[r2SCAN meta-GGA] TlAcSe2 (space group I41/amd): total magnetic moment per atom = 0.0 Bohr magnetons per atom
[r2SCAN meta-GGA] tetragonal Os2ThP2 (space group I4/mmm): total magnetic moment per atom = 0.0 Bohr magnetons per atom
[r²SCAN+rVV10] monoclinic SnHgNa2S4 (space group Pc): total magnetic moment per atom = 0.0 Bohr magnetons per atom
[r²SCAN+rVV10] trigonal Bi2Pt (space group P-3m1): total magnetic moment per atom = 0.0 Bohr magnetons per atom
[DFT (PBEsol)] InTi2C MAX phase: total magnetic moment per atom = 0.0 Bohr magnetons per atom
[HSE06 hybrid DFT] TaPtGa (space group F-43m): total magnetic moment per atom = 0.0 Bohr magnetons per atom
[r2SCAN meta-GGA] monoclinic Li4BH4Cl3 (space group Cc): total magnetic moment per atom = 0.0 Bohr magnetons per atom
[r2SCAN meta-GGA] monoclinic AcCa2SbO6 (space group Pc): total magnetic moment per atom = 0.0 Bohr magnetons per atom
[r²SCAN+rVV10] monoclinic Al2Ag2Te3S (space group C2): total magnetic moment per atom = 0.0 Bohr magnetons per atom
[r2SCAN meta-GGA] Li6AlSi2 (space group P-6m2): total magnetic moment per atom = 0.0 Bohr magnetons per atom
[r2SCAN meta-GGA] C15 Pd2Ca (space group Fd-3m): total magnetic moment per atom = 0.0 Bohr magnetons per atom
[r2SCAN meta-GGA] rhombohedral Sc4N3H (space group R-3m) (remark: the magnetic order is undecided): total magnetic moment per atom = 0.0 Bohr magnetons per atom
[r2SCAN meta-GGA] rock-salt LaTe (space group Fm-3m): total magnetic moment per atom = 0.0 Bohr magnetons per atom
[r2SCAN meta-GGA] rhombohedral Ca2BN2I (space group R-3m): total magnetic moment per atom = 0.0 Bohr magnetons per atom
[r²SCAN+rVV10] tetragonal Ir4NdB4 (space group P42/n) (remark: 4f moments left out): total magnetic moment per atom = 0.0 Bohr magnetons per atom
[DFT-LDA] orthorhombic AlCuLi (space group Pnma): total magnetic moment per atom = 0.0 Bohr magnetons per atom
[r²SCAN+rVV10] orthorhombic Be2Pt2IrNd (space group Cmmm) (remark: 4f moments left out): total magnetic moment per atom = 0.0 Bohr magnetons per atom
[r²SCAN+rVV10] orthorhombic TlKC4 (space group Immm): total magnetic moment per atom = 0.0 Bohr magnetons per atom
[r2SCAN meta-GGA] Sb2S3 (space group Fdd2): total magnetic moment per atom = 0.0 Bohr magnetons per atom
[r2SCAN meta-GGA] tetragonal CuMnLaGe2 (space group P4/nmm): total magnetic moment per atom = 0.0 Bohr magnetons per atom
[DFT (PBEsol)] cubic AlBePd2 (space group Fm-3m): total magnetic moment per atom = 0.0 Bohr magnetons per atom
[r2SCAN meta-GGA] orthorhombic Ga2MgGe2O8 (space group Cmce): total magnetic moment per atom = 0.0 Bohr magnetons per atom
[r2SCAN meta-GGA] tetragonal VK3O4 (space group I-42m): total magnetic moment per atom = 0.0 Bohr magnetons per atom
[r2SCAN meta-GGA] tetragonal NiHf3H4 (space group P4/mmm): total magnetic moment per atom = 0.0 Bohr magnetons per atom